Simulation summary

## rhombohedral GaPtMgCaO₆ [#146]
r²SCAN+D3(BJ)-ATM results
volume: 10.8 Å³ per atom